tetragonal N3 Rb1 (No. 140), in the KN₃ lattice | optPBE-vdW | calculated E_g^dir: 4.242 eV
monoclinic As1 Bi1 Mg4 N6 (No. 8) | PET-OMat-S+D3(BJ) (machine-learned potential) | volume per atom: 13.3 Å3/atom